1. m-ZrO<sub>2</sub>, K dopant on a Zr site (K<sub>Zr</sub>): DFT-HSE06 (remark: a charge may not be stable; the host's gap may be too narrow) (+1/0) level relative to the valence band maximum 1.34 eV, (+1/0) level's depth below the conduction band minimum 3.94 eV, (0/-1) level relative to the valence band maximum 1.36 eV, (0/-1) level's depth below the conduction band minimum 3.93 eV
2. zinc-blende CdTe (space group F-43m), As dopant on a Te site (As<sub>Te</sub>), overall spin moment 1 μB when the defect charge is 0, 0 μB when it is -1: DD-r²SCAN (remark: one charge is never the lowest (negative U)) (0/-1) level relative to the valence band maximum 0.25 eV, (0/-1) level's depth below the conduction band minimum 1.55 eV [measured: CdTe (F-43m): defect level above the valence band 0.1 eV (for As, acceptor, Te site), defect level above the valence band 90 meV (polycrystal, for As, acceptor, low-temperature photoluminescence)]
3. wurtzite AlN, Al-on-N antisite (Al<sub>N</sub>), total magnetic moment 1 μB for q = +3 and 0 μB for q = +2, metastable configuration at q = +2: DFT-HSE06 (remark: one charge is never the lowest (negative U)) (+3/+2) level relative to the valence band maximum 2.49 eV, (+3/+2) level's depth below the conduction band minimum 3.10 eV
4. 4H-SiC, vanadium dopant on a Si site complexed with a F interstitial defect, lowest-energy configuration for each charge state: DD-r²SCAN (remark: not checked against measurements) (-1/-2) level relative to the valence band maximum 2.46 eV, pressure coefficient of the (-1/-2) transition level relative to the valence band maximum 15 meV/GPa, pressure coefficient of the energy separation from the (-1/-2) level up to the CBM -12 meV/GPa
5. MgZnSe2 (space group P-4m2), H on Se's site, an ordered alloy: DFT-HSE06 (remark: the host's gap may be too narrow; this method missed its lab check) (+1/-1) level relative to the valence band maximum 2.51 eV, (+1/-1) level's depth below the conduction band minimum 0.43 eV
6. B<sub>4</sub>C (space group Cm), Te dopant on a C site (Te<sub>C</sub>), Wyckoff 2a site, 6-fold coordinated by B, mean neighbour distance 1.74 Å: DFT-HSE06 (remark: the host's gap may be too narrow) (+2/0) level relative to the valence band maximum 2.11 eV, (+2/0) level's depth below the conduction band minimum 1.69 eV, (0/-2) level relative to the valence band maximum 2.76 eV, (0/-2) level's depth below the conduction band minimum 1.05 eV
7. corundum (Al<sub>2</sub>O<sub>3</sub>), Al self-interstitial (Al<sub>i</sub>), total magnetic moment 1 μB for q = 0 and 0 μB for q = -1, metastable configuration at q = -1: HISS (remark: this method missed its lab check) (0/-1) level relative to the valence band maximum 8.25 eV, (0/-1) level's depth below the conduction band minimum 1.19 eV
8. zinc-blende GaAs, Ga–Si defect pair (Ga<sub>As</sub>–Si<sub>As</sub>), lowest-energy configuration for each charge state: DD-r²SCAN (remark: the spin is unsure) (+1/0) level relative to the valence band maximum 0.10 eV, pressure coefficient of the (+1/0) transition level relative to the valence band maximum -6 meV/GPa, pressure coefficient of the energy separation from the (+1/0) level up to the CBM 120 meV/GPa
9. CuAu-I ordered In<sub>0.5</sub>Ga<sub>0.5</sub>As (space group P-4m2), Sn–vacancy defect pair (Sn<sub>In</sub>–Vac<sub>In</sub>), alloy with ordered site occupancies, energetically preferred defect structure taken separately for each charge: DFT-r2SCAN (remark: one charge would lose its carrier to a band; not checked against measurements) (-1/-2) level relative to the valence band maximum 0.32 eV, pressure coefficient of the (-1/-2) transition level relative to the valence band maximum 4 meV/GPa, pressure coefficient of the energy separation from the (-1/-2) level up to the CBM 92 meV/GPa
10. monoclinic HfO2 (space group P21/c), Mg on Hf's site next to Ti on Hf's site, in its lowest form at each charge: DFT-HSE06 (remark: its two charges lie on unlike sites or axes; not checked against measurements) (0/-2) level relative to the valence band maximum 1.38 eV, pressure coefficient of the (0/-2) transition level relative to the valence band maximum 8 meV/GPa, pressure coefficient of the energy separation from the (0/-2) level up to the CBM -8 meV/GPa
11. cubic InP (space group F-43m), Fe dopant on an In site (Fe<sub>In</sub>), lowest-energy configuration for each charge state: DFT-HSE06 (0/-1) level relative to the valence band maximum 0.59 eV, pressure coefficient of the (0/-1) transition level relative to the valence band maximum 10 meV/GPa, pressure coefficient of the energy separation from the (0/-1) level up to the CBM 79 meV/GPa [measured: InP (F-43m): defect level above the valence band 0.73 eV (for Fe, acceptor)]
12. wurtzite BeO (space group P6<sub>3</sub>mc), Fe interstitial defect (Fe<sub>i</sub>): r²SCAN with HSE06 band edges (remark: a lower state may be missing; less sure for a partly filled d or f shell; the host's gap may be too narrow; the guest may have taken a host atom's site) (+2/+1) level relative to the valence band maximum 4.29 eV, (+2/+1) level's depth below the conduction band minimum 5.27 eV